Relaxed structures from a DFT study of a Si vacancy near the interface of Al2O3 on Si(001)

They can include metastable forms and reference structures, such as a clean host or a free molecule. Learned potentials proposed many of the starting structures, and made any amorphous part.

A periodic cell (Al54H4O93Si103), relaxed in r2SCAN:
254
Lattice="10.8885 0 0 0 10.8885 0 0.0498 0.3116 31.9149" pbc="T T T"
O 1.446 4.248 0.08
O 3.961 7.072 0.091
Si 8.351 2.594 0.513
Si 0.227 5.316 0.518
Si 5.073 5.926 0.488
Si 5.992 10.46 0.486
Si 7.747 8.806 0.568
Si 10.69 0.447 0.69
Si 2.566 3.196 0.73
Si 3.009 8.248 0.738
Si 6.904 6.908 1.674
Si 9.391 4.318 1.81
Si 1.344 6.957 1.844
Si 6.876 1.379 1.856
Si 9.485 9.676 1.887
Si 1.391 1.59 1.987
Si 4.14 4.362 1.995
Si 4.34 9.636 2.004
Si 5.685 3.01 3.199
Si 10.754 8.158 3.223
Si 8.211 0.144 3.344
Si 2.846 0.152 3.256
Si 10.777 2.975 3.303
Si 2.714 5.661 3.318
Si 5.657 8.174 3.334
Si 1.363 9.607 4.536
Si 4.229 1.599 4.576
Si 1.363 4.256 4.64
Si 7.174 4.501 4.616
Si 9.288 6.674 4.649
Si 9.566 1.522 4.679
Si 4.15 6.951 4.657
Si 6.9 9.623 4.694
Si 0.078 0.121 5.944
Si 2.783 2.877 5.942
Si 5.505 0.163 5.967
Si 8.238 2.921 6.015
Si 5.548 5.593 5.97
Si 10.891 5.586 6.01
Si 2.764 8.331 5.957
Si 8.223 8.252 6.045
Si 1.431 1.492 7.315
Si 6.858 1.528 7.341
Si 4.157 4.225 7.301
Si 1.407 6.969 7.327
Si 4.117 9.693 7.325
Si 9.618 9.66 7.327
Si 9.599 4.219 7.41
Si 6.83 6.949 7.404
Si 2.766 0.141 8.702
Si 8.246 0.146 8.674
Si 0.072 2.835 8.717
Si 5.486 2.883 8.691
Si 2.794 5.591 8.662
Si 8.219 5.589 8.736
Si 0.07 8.326 8.705
Si 5.467 8.332 8.716
Si 4.132 1.51 10.033
Si 1.435 4.228 10.033
Si 6.876 9.684 10.042
Si 9.585 1.488 10.091
Si 6.854 4.222 10.073
Si 4.129 6.941 10.072
Si 9.583 6.985 10.056
Si 1.406 9.675 10.091
Si 5.532 0.185 11.37
Si 2.765 2.847 11.391
Si 8.187 2.848 11.439
Si 0.062 5.611 11.367
Si 5.539 5.61 11.44
Si 2.761 8.291 11.427
Si 8.222 8.325 11.436
Si 0.039 0.128 11.481
Si 4.174 4.176 12.7
Si 9.553 4.286 12.703
Si 4.191 9.685 12.671
Si 1.413 1.517 12.807
Si 6.841 1.482 12.844
Si 1.386 6.93 12.79
Si 6.91 6.967 12.848
Si 9.528 9.677 12.859
Si 2.83 5.516 14.012
Si 10.851 2.938 14.057
Si 5.535 8.42 14.102
Si 2.862 10.988 14.06
Si 5.46 2.861 14.173
Si 8.28 5.569 14.221
Si 10.88 8.269 14.174
Si 8.158 0.143 14.283
Si 4.155 6.972 15.261
Si 1.448 4.189 15.366
Si 1.44 9.674 15.369
Si 9.504 1.657 15.525
Si 6.835 4.196 15.538
Si 4.105 1.47 15.559
Si 9.598 6.938 15.688
Si 6.769 9.679 15.722
Si 0.465 0.605 16.417
Si 2.165 2.283 16.573
Si 5.689 5.901 16.645
Si 2.675 8.138 16.616
Si 0.521 5.803 16.757
Si 7.959 2.729 17.045
Si 7.973 8.094 17.032
Si 5.593 0.429 17.096
O 1.576 7.015 17.163
O 6.851 6.898 17.299
O 6.966 1.384 17.51
H 0.151 0.316 17.845
H 4.889 5.353 17.758
O 3.601 8.724 17.791
O 2.204 2.356 18.236
O 0.431 5.035 18.201
O 8.521 8.751 18.398
O 8.292 3.351 18.474
O 5.191 0.376 18.733
Al 1.07 3.629 19.244
Al 1.617 0.853 19.281
O 1.512 10.028 19.271
Al 7.025 0.889 19.408
Al 3.743 8.271 19.449
O 8.786 0.614 19.598
O 2.513 4.675 19.577
O 5.445 7.626 19.584
O 0.347 2.054 19.676
Al 1.173 6.052 19.742
O 5.436 4.702 19.814
O 7.934 5.622 19.852
Al 8.653 9.64 19.931
Al 6.271 6.165 20.016
O 2.261 7.477 19.996
Al 7.634 3.785 20.142
O 10.702 7.211 20.084
O 6.586 2.299 20.312
Al 0.869 8.784 20.348
O 6.912 10.167 20.314
Al 4.439 0.205 20.419
O 2.895 1.048 20.508
Al 9.835 1.606 20.623
Al 3.918 4.431 20.559
O 0.293 4.684 20.571
Al 9.133 6.639 20.697
O 4.291 9.397 20.704
O 10.182 9.635 20.796
Al 6.036 8.709 20.971
O 8.091 8.114 21.083
O 9.078 3.14 21.156
O 4.143 3.039 21.615
O 6.115 6.63 21.77
O 5.235 0.733 21.922
O 10.619 0.936 22.039
O 6.937 4.062 22.045
O 3.419 5.503 21.985
Al 2.821 1.913 22.054
Al 5.858 2.502 22.058
Al 10.446 4.44 22.137
O 1.391 9.216 22.103
O 9.094 5.696 22.226
O 1.529 3.12 22.361
Al 10.654 10.038 22.51
Al 4.662 6.473 22.738
O 6.231 9.14 22.737
O 7.378 1.672 22.899
Al 8.216 8.449 22.886
Al 6.68 10.934 22.906
Al 8.334 3.123 22.966
Al 2.183 4.651 22.955
O 0.731 5.611 23.046
Al 7.232 5.58 23.09
O 10.007 8.307 23.168
O 8.366 10.222 23.25
O 2.188 0.901 23.329
O 3.992 7.968 23.257
O 10.079 3.176 23.44
Al 2.437 8.775 23.404
Al 0.437 1.815 23.502
Al 10.913 6.995 23.938
O 5.301 2.731 23.953
O 5.495 5.573 23.971
O 7.664 7.151 23.952
O 10.769 10.817 24.24
O 7.956 4.351 24.301
Al 4.991 9.181 24.272
O 3.003 4.125 24.401
O 5.745 10.83 24.496
O 1.472 7.848 24.567
Al 4.76 4.206 24.689
O 3.212 9.765 24.718
Al 9.153 10.484 24.835
Al 2.154 0.451 25.085
Al 5.083 1.425 25.079
O 1.047 2.064 25.285
O 10.253 6.163 25.344
Al 8.875 5.064 25.584
Al 7.41 7.682 25.642
O 5.721 8.294 25.64
O 3.457 1.585 25.698
O 8.568 9.047 25.697
Al 2.319 3.174 25.837
O 8.57 0.61 26.181
Al 2.009 8.448 26.191
O 7.726 6.099 26.439
O 1.449 10.23 26.438
O 5.887 2.022 26.549
O 4.488 4.344 26.465
O 1.851 4.926 26.506
O 3.478 7.446 26.745
O 9.88 4.225 26.798
Al 0.288 5.748 26.893
Al 3.385 5.71 27.034
Al 7.366 1.378 27.166
O 0.807 7.524 27.171
Al 5.192 8.117 27.409
Al 8.238 9.759 27.359
O 2.723 2.902 27.725
Al 4.723 2.862 27.652
O 7.26 8.295 27.674
Al 0.421 10.863 27.749
Al 9.688 2.983 27.987
O 9.946 9.727 27.957
O 7.975 2.66 28.155
O 5.663 6.549 28.247
Al 7.621 6.594 28.164
O 7.058 10.898 28.211
O 10.629 1.525 28.336
O 4.691 9.431 28.376
O 9.445 6.889 28.517
Al 10.653 8.134 28.475
O 0.522 5.221 28.655
O 4.429 1.361 28.754
O 3.312 5.288 28.815
Al 2.702 1.552 28.945
O 5.603 3.78 28.92
Al 1.911 4.196 28.87
O 1.806 10.946 28.943
Al 5.456 10.766 29.11
O 7.963 5.231 29.292
Al 4.995 5.398 29.379
Al 7.281 3.64 29.503
Al 9.822 5.412 29.6
O 9.911 3.521 29.678
O 1.653 2.703 29.899
O 0.585 8.588 29.872
Al 10.854 2.084 30.187
Al 1.401 9.951 30.387
O 5.679 10.946 30.836
O 0.391 0.439 31.038
O 5.48 5.538 31.003
O 7.514 3.119 31.113
O 10.339 6.039 31.127
H 8.244 8.838 31.083
H 3.408 2.871 31.557
O 2.588 9.638 31.552
O 9.782 1.995 31.885

A periodic cell (Al54H4O93Si103, charge +1, net moment 1 μB), relaxed in r2SCAN:
254
Lattice="10.8885 0 0 0 10.8885 0 0.0498 0.3116 31.9149" pbc="T T T"
O 3.901 7.073 0.043
O 9.708 1.805 0.098
O 1.113 4.165 0.354
Si 5.024 5.948 0.477
Si 5.984 10.389 0.457
Si 8.284 2.613 0.633
Si 7.76 8.768 0.56
Si 10.648 0.525 0.713
Si 10.848 5.306 0.748
Si 2.956 8.242 0.706
Si 2.408 3.216 0.797
Si 6.769 7.009 1.708
Si 6.811 1.281 1.838
Si 1.327 6.947 1.848
Si 4.078 4.351 1.949
Si 9.473 9.718 1.855
Si 1.388 1.538 2.042
Si 4.303 9.629 1.97
Si 9.162 4.22 2.29
Si 5.536 2.849 3.097
Si 2.88 0.148 3.239
Si 0.045 8.368 3.158
Si 8.209 0.134 3.344
Si 2.71 5.656 3.315
Si 5.587 8.241 3.341
Si 10.826 2.867 3.389
Si 7.192 4.141 4.249
Si 4.209 1.547 4.58
Si 1.415 4.219 4.644
Si 4.189 6.905 4.639
Si 1.504 9.645 4.571
Si 9.616 1.414 4.723
Si 9.775 7.122 4.75
Si 6.897 9.631 4.686
Si 5.717 5.505 5.761
Si 8.25 2.842 5.942
Si 0.155 0.073 5.977
Si 5.521 0.151 5.972
Si 2.828 2.86 5.952
Si 0.081 5.562 6.008
Si 2.833 8.281 5.968
Si 8.234 8.282 6.032
Si 4.286 4.208 7.214
Si 1.476 1.484 7.327
Si 6.893 1.498 7.331
Si 9.583 4.204 7.337
Si 6.887 6.865 7.316
Si 9.688 9.636 7.347
Si 4.162 9.665 7.33
Si 1.481 6.951 7.35
Si 2.896 5.548 8.618
Si 2.801 0.114 8.703
Si 8.283 0.123 8.667
Si 0.085 2.837 8.672
Si 5.533 2.861 8.673
Si 8.252 5.557 8.711
Si 0.109 8.28 8.718
Si 5.529 8.272 8.659
Si 4.174 1.488 10.018
Si 1.487 4.203 9.983
Si 4.186 6.918 10.05
Si 9.615 6.942 10.05
Si 6.919 9.633 10.011
Si 9.626 1.478 10.072
Si 6.89 4.197 10.061
Si 1.444 9.652 10.089
Si 5.573 0.146 11.341
Si 0.116 5.577 11.341
Si 2.794 2.82 11.368
Si 8.222 2.824 11.427
Si 5.577 5.585 11.431
Si 2.806 8.262 11.41
Si 8.258 8.293 11.425
Si 0.07 0.112 11.467
Si 4.199 4.153 12.683
Si 9.599 4.26 12.684
Si 4.229 9.661 12.658
Si 1.446 1.497 12.794
Si 6.872 1.452 12.825
Si 1.424 6.904 12.772
Si 6.943 6.943 12.841
Si 9.557 9.658 12.844
Si 2.858 5.491 14.006
Si 2.895 10.968 14.045
Si 10.881 2.911 14.051
Si 5.566 8.396 14.096
Si 5.486 2.834 14.153
Si 8.319 5.546 14.204
Si 0.024 8.248 14.153
Si 8.184 11.009 14.274
Si 4.183 6.949 15.257
Si 1.469 9.652 15.349
Si 1.47 4.169 15.362
Si 9.527 1.636 15.519
Si 6.868 4.173 15.513
Si 4.124 1.456 15.55
Si 9.625 6.925 15.675
Si 6.79 9.664 15.717
Si 0.488 0.577 16.405
Si 2.18 2.263 16.571
Si 5.723 5.875 16.634
Si 2.697 8.118 16.607
Si 0.538 5.786 16.753
Si 7.975 2.711 17.042
Si 7.995 8.082 17.027
Si 5.606 0.418 17.093
O 1.597 6.996 17.144
O 6.879 6.881 17.28
O 6.979 1.371 17.503
H 4.938 5.307 17.747
H 0.171 0.28 17.831
O 3.608 8.712 17.786
O 2.202 2.341 18.231
O 0.433 5.027 18.199
O 8.535 8.739 18.394
O 8.295 3.345 18.468
O 5.193 0.375 18.725
Al 1.064 3.62 19.248
Al 1.616 0.842 19.287
O 1.509 10.017 19.277
Al 7.026 0.885 19.411
Al 3.74 8.263 19.449
O 8.787 0.609 19.596
O 2.502 4.665 19.588
O 5.446 7.617 19.584
O 0.346 2.044 19.679
O 5.414 4.7 19.824
Al 1.167 6.042 19.755
O 7.923 5.614 19.857
Al 8.652 9.634 19.929
Al 6.259 6.155 20.032
O 2.257 7.467 19.996
Al 7.637 3.778 20.143
O 10.696 7.202 20.093
O 6.585 2.297 20.313
O 6.91 10.161 20.305
Al 4.438 0.202 20.417
Al 0.863 8.775 20.356
O 2.892 1.045 20.51
Al 9.831 1.601 20.628
Al 3.903 4.426 20.577
O 0.283 4.672 20.576
Al 9.121 6.635 20.702
O 4.29 9.394 20.697
O 10.177 9.628 20.803
Al 6.032 8.708 20.968
O 8.081 8.111 21.085
O 9.07 3.133 21.161
O 4.133 3.032 21.625
O 6.104 6.625 21.782
O 5.232 0.731 21.921
O 10.606 0.931 22.048
O 3.404 5.493 22.01
Al 2.812 1.905 22.059
Al 5.849 2.504 22.063
O 6.928 4.061 22.055
Al 10.431 4.442 22.143
O 1.378 9.201 22.115
O 9.08 5.695 22.232
O 1.532 3.12 22.392
Al 10.645 10.032 22.518
Al 4.65 6.472 22.749
O 6.22 9.139 22.737
O 7.358 1.677 22.921
Al 8.201 8.451 22.89
Al 6.668 10.934 22.916
Al 8.322 3.123 22.977
Al 2.166 4.655 22.988
O 0.711 5.613 23.059
Al 7.219 5.58 23.099
O 9.99 8.306 23.18
O 2.165 0.89 23.327
O 3.975 7.967 23.263
O 8.351 10.223 23.261
O 10.067 3.177 23.445
Al 2.417 8.76 23.421
Al 0.425 1.816 23.505
O 5.268 2.744 23.965
O 5.483 5.577 23.987
Al 10.893 6.995 23.954
O 7.655 7.152 23.962
O 7.949 4.356 24.316
Al 4.971 9.183 24.273
O 10.759 10.809 24.252
O 2.963 4.178 24.473
O 5.725 10.83 24.5
O 1.45 7.843 24.594
Al 4.742 4.219 24.713
O 3.187 9.759 24.728
Al 9.138 10.49 24.845
Al 2.127 0.435 25.079
Al 5.064 1.428 25.081
O 1.022 2.057 25.295
O 10.254 6.168 25.376
Al 8.862 5.078 25.598
Al 7.392 7.691 25.646
O 5.7 8.293 25.641
O 3.432 1.57 25.674
O 8.552 9.055 25.714
Al 2.31 3.134 25.85
O 8.553 0.622 26.193
Al 1.976 8.455 26.215
O 4.498 4.359 26.492
O 7.726 6.121 26.458
O 1.427 10.239 26.458
O 5.858 2.02 26.562
O 1.814 4.888 26.68
O 3.446 7.447 26.747
O 9.848 4.254 26.841
Al 0.238 5.782 26.961
Al 3.403 5.72 27.058
Al 7.34 1.381 27.177
O 0.769 7.552 27.224
Al 5.17 8.124 27.405
Al 8.213 9.765 27.37
O 2.749 2.874 27.702
Al 4.72 2.869 27.681
O 7.223 8.308 27.687
Al 0.385 10.9 27.742
Al 9.626 3.006 28.011
O 9.921 9.757 27.982
O 7.925 2.65 28.204
O 5.629 6.549 28.242
Al 7.592 6.61 28.183
O 7.028 10.897 28.212
O 10.601 1.566 28.331
O 4.644 9.432 28.366
Al 10.613 8.168 28.53
O 9.391 6.939 28.619
Al 1.868 4.243 28.725
O 4.411 1.361 28.787
O 0.457 5.288 28.751
O 3.301 5.294 28.831
Al 2.682 1.573 28.952
O 5.581 3.773 28.972
O 1.753 10.98 28.97
Al 5.425 10.758 29.094
O 7.92 5.235 29.296
Al 4.979 5.402 29.391
Al 7.261 3.647 29.565
O 9.845 3.534 29.706
Al 9.755 5.436 29.686
O 1.623 2.778 29.839
O 0.497 8.621 29.961
Al 10.855 2.149 30.164
Al 1.323 10.005 30.413
O 5.675 10.904 30.819
O 5.491 5.577 31.008
O 0.327 0.534 31.052
H 8.254 8.743 31.091
O 7.505 3.241 31.221
O 10.066 5.925 31.337
H 3.172 2.987 31.53
O 2.511 9.68 31.582

A periodic cell (Al54H4O93Si103, charge +1, net moment 1 μB), relaxed in r2SCAN:
254
Lattice="10.8885 0 0 0 10.8885 0 0.0498 0.3116 31.9149" pbc="T T T"
O 3.981 7.097 0.003
O 9.775 1.885 0.086
O 1.265 4.198 0.25
Si 8.256 2.672 0.421
Si 5.087 5.949 0.422
Si 7.83 8.871 0.477
Si 6.048 10.483 0.459
Si 10.681 0.558 0.727
Si 2.556 3.224 0.737
Si 3.065 8.28 0.69
Si 0.203 5.339 0.767
Si 8.814 5.023 1.052
Si 7.03 6.875 1.447
Si 6.902 1.418 1.853
Si 1.423 7.023 1.876
Si 9.521 9.729 1.869
Si 1.554 1.494 1.961
Si 4.16 4.398 1.962
Si 4.46 9.578 1.986
Si 2.976 0.084 3.236
Si 5.671 3.002 3.175
Si 10.83 8.244 3.216
Si 8.25 0.172 3.331
Si 2.781 5.681 3.328
Si 5.802 8.112 3.256
Si 0.215 2.791 3.384
Si 1.455 9.629 4.535
Si 4.276 1.577 4.567
Si 7.165 4.426 4.567
Si 9.427 6.743 4.603
Si 4.257 6.959 4.626
Si 9.637 1.517 4.66
Si 1.478 4.262 4.668
Si 6.963 9.608 4.657
Si 0.148 0.121 5.943
Si 5.568 0.144 5.944
Si 5.619 5.576 5.946
Si 2.85 8.326 5.934
Si 2.87 2.864 5.963
Si 8.298 2.918 5.978
Si 0.064 5.582 5.983
Si 8.29 8.248 6.013
Si 1.485 1.498 7.316
Si 6.932 1.511 7.313
Si 4.244 4.217 7.305
Si 1.483 6.959 7.301
Si 9.688 9.644 7.313
Si 4.176 9.696 7.317
Si 9.645 4.226 7.383
Si 6.895 6.945 7.376
Si 2.858 5.579 8.648
Si 2.821 0.14 8.695
Si 8.309 0.132 8.658
Si 0.117 2.843 8.701
Si 5.566 2.865 8.681
Si 8.273 5.59 8.72
Si 0.14 8.312 8.687
Si 5.528 8.325 8.695
Si 4.19 1.509 10.023
Si 1.487 4.227 10.019
Si 9.64 6.981 10.041
Si 6.929 9.678 10.027
Si 9.637 1.486 10.077
Si 6.915 4.22 10.063
Si 4.184 6.94 10.056
Si 1.46 9.671 10.08
Si 5.583 0.178 11.36
Si 2.814 2.844 11.379
Si 8.239 2.843 11.431
Si 0.114 5.607 11.356
Si 5.588 5.604 11.426
Si 2.813 8.286 11.418
Si 8.273 8.321 11.422
Si 0.087 0.125 11.467
Si 4.216 4.177 12.692
Si 9.602 4.283 12.694
Si 4.238 9.684 12.665
Si 1.458 1.515 12.795
Si 6.883 1.481 12.836
Si 1.432 6.928 12.781
Si 6.955 6.964 12.835
Si 9.571 9.678 12.848
Si 2.87 5.514 14.009
Si 10.892 2.932 14.051
Si 5.576 8.413 14.096
Si 2.901 10.987 14.053
Si 5.497 2.86 14.165
Si 8.322 5.567 14.21
Si 0.029 8.267 14.162
Si 8.196 0.141 14.275
Si 4.191 6.971 15.261
Si 1.481 4.189 15.361
Si 1.476 9.669 15.358
Si 9.537 1.657 15.521
Si 6.874 4.198 15.527
Si 4.132 1.476 15.556
Si 9.63 6.942 15.681
Si 6.803 9.681 15.715
Si 0.498 0.598 16.405
Si 2.185 2.283 16.571
Si 5.728 5.899 16.643
Si 2.701 8.131 16.614
Si 0.543 5.799 16.752
Si 7.983 2.728 17.043
Si 8.002 8.1 17.032
Si 5.615 0.43 17.086
O 1.603 7.006 17.155
O 6.881 6.906 17.295
O 6.986 1.385 17.505
H 0.185 0.315 17.837
H 4.939 5.338 17.756
O 3.608 8.723 17.799
O 2.183 2.355 18.235
O 0.431 5.035 18.199
O 8.539 8.753 18.405
O 8.298 3.349 18.478
O 5.203 0.38 18.722
Al 1.059 3.621 19.25
Al 1.611 0.843 19.28
O 1.499 10.019 19.287
Al 7.028 0.895 19.403
Al 3.732 8.267 19.458
O 8.788 0.617 19.605
O 2.496 4.67 19.591
O 5.436 7.618 19.602
O 0.353 2.043 19.717
Al 1.157 6.048 19.744
O 5.421 4.697 19.827
O 7.918 5.619 19.859
Al 8.651 9.648 19.937
Al 6.255 6.158 20.038
O 2.249 7.469 20.002
Al 7.627 3.782 20.14
O 10.686 7.209 20.093
O 6.583 2.297 20.318
O 6.908 10.176 20.313
Al 4.447 0.206 20.409
Al 0.856 8.775 20.36
O 2.899 1.043 20.497
Al 9.825 1.603 20.646
Al 3.902 4.428 20.567
O 0.274 4.679 20.573
Al 9.107 6.653 20.697
O 4.288 9.401 20.701
O 10.173 9.638 20.818
Al 6.03 8.722 20.965
O 8.066 8.122 21.088
O 9.061 3.142 21.166
O 4.134 3.034 21.611
O 6.104 6.609 21.795
O 5.224 0.73 21.927
Al 2.827 1.898 22.046
O 3.399 5.491 22.007
O 10.56 0.934 22.098
Al 5.844 2.499 22.061
O 6.92 4.055 22.068
Al 10.394 4.468 22.124
O 1.372 9.183 22.122
O 9.056 5.714 22.232
O 1.535 3.114 22.374
Al 10.649 10.02 22.534
O 6.218 9.133 22.742
Al 4.644 6.465 22.751
O 7.348 1.675 22.935
Al 8.179 8.446 22.899
Al 6.663 10.931 22.933
Al 8.313 3.122 22.982
Al 2.146 4.66 22.967
O 0.693 5.618 23.044
Al 7.204 5.577 23.105
O 9.97 8.293 23.181
O 2.149 0.901 23.311
O 3.967 7.956 23.275
O 8.344 10.214 23.301
O 10.064 3.216 23.435
Al 2.4 8.735 23.432
Al 0.446 1.886 23.46
O 5.22 2.725 23.954
O 5.462 5.564 23.996
Al 10.874 6.987 23.952
O 7.637 7.146 23.98
O 7.937 4.351 24.328
Al 4.951 9.171 24.283
O 10.817 10.71 24.285
O 2.919 4.176 24.464
O 5.693 10.816 24.5
O 1.434 7.816 24.608
Al 4.701 4.203 24.696
O 3.149 9.748 24.732
Al 9.177 10.434 24.865
Al 2.029 0.404 25.053
Al 4.988 1.401 25.056
O 0.964 2.063 25.266
O 10.239 6.164 25.378
Al 8.851 5.076 25.606
O 3.362 1.551 25.665
Al 7.379 7.679 25.664
O 5.687 8.289 25.66
Al 2.268 3.116 25.836
O 8.562 9.018 25.752
O 8.57 0.587 26.186
Al 1.948 8.443 26.227
O 5.805 1.973 26.53
O 4.445 4.33 26.473
O 7.723 6.112 26.487
O 1.401 10.218 26.485
O 1.78 4.873 26.687
O 3.421 7.434 26.759
O 9.86 4.269 26.855
Al 3.37 5.701 27.047
Al 0.226 5.775 26.96
Al 7.311 1.349 27.105
O 0.735 7.54 27.247
Al 5.149 8.116 27.422
Al 8.205 9.748 27.396
Al 4.658 2.819 27.637
O 2.692 2.846 27.7
O 7.205 8.297 27.716
Al 0.369 10.862 27.774
Al 9.628 2.963 27.961
O 9.904 9.727 28.038
O 7.916 2.666 28.057
O 5.611 6.532 28.249
Al 7.556 6.6 28.209
O 7.012 10.902 28.197
O 10.593 1.537 28.33
O 4.641 9.418 28.397
Al 10.598 8.14 28.58
Al 1.842 4.221 28.734
O 9.352 6.926 28.698
O 4.372 1.338 28.771
O 0.445 5.302 28.79
O 3.271 5.276 28.819
O 5.54 3.745 28.889
Al 2.648 1.546 28.96
O 1.731 10.944 28.996
Al 5.416 10.761 29.107
O 7.879 5.194 29.318
Al 7.211 3.58 29.432
Al 4.948 5.357 29.361
Al 9.713 5.378 29.646
O 9.825 3.512 29.661
O 1.597 2.757 29.855
O 0.497 8.569 30.015
Al 10.827 2.13 30.175
Al 1.31 9.977 30.448
O 5.672 10.943 30.828
O 7.454 2.899 30.981
O 5.46 5.476 30.978
H 8.366 8.995 30.989
O 0.293 0.508 31.053
H 3.33 3.061 31.447
O 9.935 5.785 31.439
O 2.547 9.694 31.579
